Calculated properties

When molybdenum diffusion via vacancies in molybdenum (space group Im-3m, No. 229) (self-diffusion) is calculated with DFT (r2SCAN), the relaxation volume in the lowest-energy state is -6.0 Å3 and the saddle-point relaxation volume is -5.9 Å3.